Calculated properties

Within GLLB-SC, Hf3TiO8 [C222, orthorhombic] (remark: doubtful) is found to have a harmonic average of the effective mass of holes over crystal directions of 4.053 m_0.